{"formula": "LuCoIn₅", "sg": "P4/mmm, tetragonal", "xc": "r2SCAN", "formation enthalpy [eV/atom]": -0.24}